First-principles data

Within r2SCAN+rVV10, the reaction O-H* + Hf(NEtMe)4 → O-Hf(NEtMe)3* + HNEtMe (first ligand exchange) on La₂O₃ (0001) (hexagonal, hydroxylated, 10.0 OH/nm²) (in-plane supercell area 1.20 nm²) (remark: crowded by its periodic images) is found to have a net charge of the reacting Hf atom from Bader analysis of the transition state of 2.56 e and a net charge of the reacting N atom from Bader analysis of the transition state of -1.22 e.

Within transition-state theory on r2SCAN+rVV10, the reaction O-H* + GaEt3 → O-GaEt2* + C2H6 (first ligand exchange) on hydroxylated monoclinic HfO2(-111), with 2.3 terminal OH and 2.3 bridging OH per nm² (1.31 nm² cell) (remark: this method missed its lab check on barriers; a higher saddle may lie on the way; other bonds change too) is found to have a lg(k/s⁻¹), adsorbed state → TS, at 100 °C of 3.5, a lg(k/s⁻¹), adsorbed state → TS, at 200 °C of 5.4, a lg(k/s⁻¹), adsorbed state → TS, at 300 °C of 6.7 and a lg(k/s⁻¹), adsorbed state → TS, at 400 °C of 7.6.

One Ar atom in glassy Si₃N₄ was studied in r2SCAN on r2SCAN+rVV10 geometries (remark: not checked against measurements; a learned potential made the glass; in some cells a lower path may be missing, or the gas only turns or shifts at the saddle, or counted from a lower form of the glass), where its median percolation barrier for permeation through 5 glass cells, each measured from the free gas equals 7.55 eV and its median diffusion barrier over 5 cells (highest point on the lowest-barrier path through the glass, relative to the lowest-energy site) equals 6.10 eV.

Within HSE06, oxygen vacancy (V_O) close to the interface between amorphous HfO₂ and amorphous InGaZnO₄ (mixed Ga/In coordination (2 Ga, 1 In), 6.3 Å inside a-InGaZnO₄ from interface 1) (remark: one site in one model) is found to have a spin-only total magnetic moment of the supercell, charge state 0 of 0.00 Bohr magnetons and a smallest Ga-In spacing across the vacancy for defect charge 0 of 2.77 Å.

The (B_{C} + O_{C}) complex in 4H-SiC (space group P6₃mc) (4H polytype, charge 0, spin 1/2, on the hexagonal site of C and the quasi-cubic site of C, about Cs symmetry, nucleus: Si with 3 C at 1.86 to 1.87 Å, with the most spin) was studied in PBEsol on HSE06 geometries, where its site spin magnetisation (Voronoi-cell integration) equals 0.369 electrons.

Within HSE06 on r2SCAN+rVV10 geometries, tetragonal (P42/nmc) ZrO2 with Sn on 3.12% of the cation sites and uncompensated vacancies on 3.12% of the O sites (stress-free, one quasi-random Zr31SnO62 cell) (remark: not checked against measurements) is found to have a calculated E_gap (counting any defect levels) of 2.32 eV.

the electron-induced heterolytic cleavage AlCl(SH) → Al(SH)⁺ + Cl⁻ in the gas phase was studied in r2SCAN-D4//ωB97X-D3(BJ) (remark: not checked against measurements), where its thermochemical threshold at 0 K equals 8.39 eV.

Within r2SCAN+rVV10 with PBEsol's Born charges and ε∞, (Y, F) co-substituted perovskite BaTiO₃ (1 Y on Ti sites and 1 F on O sites per 8 formula units) (lowest-energy configuration found, zero stress, space group P1, pseudocubic axes a ≤ b ≤ c, single-domain response at 0 K and constant strain) (remark: this method missed its lab check; the cell is polar, so this may be a frozen ferroelectric's response) is found to have a secant permittivity along a between ±1 MV/cm of 33.6, a field-induced polarization along a at 1 MV/cm (stiffer sense) of 2.64 μC cm⁻², a stored energy density at 1 MV/cm along a (stiffer field polarity) of 1.29 J/cm³, a change in a-axis polarization from 0 to 1 MV/cm for the field polarity with the larger response of 3.13 μC cm⁻² and a capacitive energy density at an a-axis electric field of 1 MV/cm with the softer polarity of 1.63 J/cm³.

the reaction Cu(CH3CH(CH2)CH3)* → Cu(CH3C(CH2)CH3)* + H* on Al-terminated θ-CuAl2(001) was studied in rev-vdW-DF2 (remark: this method missed its lab check; the barrier may be too low, as DFT didn't follow the whole path), where its activation energy from the adsorbed reactant equals 0.71 eV.

Within ωB97M-V//ωB97X-D3(BJ), the gas-phase fragmentation reaction [Ir(OH)₃]⁺ → [OH]⁺ + Ir(OH)₂ (remark: not checked against measurements; a ground state's spin is unsure; spin-contaminated) is found to have an energy change on dissociation at 0 K of 7.42 eV.

Within r2SCAN, a Cᵢ center in Cu (space group Fm-3m) (most favorable C site, 6-fold coordinated by Cu, μ_C = μ(diamond)) (remark: this method missed its lab check on heats of solution) is found to have an energy of solution ΔE_sol (ZPE not included) of 2.59 eV.

the aqueous-phase Si–O bond-breaking reaction between HF and Si(OH)₃-OH (3 additional explicit water molecules, 1 M etchant, associative mechanism) was studied in PBE0-D3(BJ)/SMD//B3LYP-D4 (remark: this method missed its lab check), where its Gibbs free energy of association of the separated reactants into the reactant complex at 25 °C equals 12.0 kJ mol⁻¹, its G(TS1) − G(separated reactants) for Si–F formation at 25 °C equals 66.2 kJ mol⁻¹, its G_rel of the 1st intermediate (adduct, T = 25 °C, referenced to separated reactants) equals 33.0 kJ mol⁻¹, its Gibbs free energy of the second intermediate (adduct) relative to the separated reactants at 25 °C equals 22.4 kJ mol⁻¹, its Gibbs energy ΔG of the Si–O bond-breaking transition state TS3 at 25 °C referenced to infinitely separated reactants equals 31.5 kJ mol⁻¹ and its Gibbs free energy change from the separated reactants to the product complex at 25 °C equals -5.9 kJ mol⁻¹.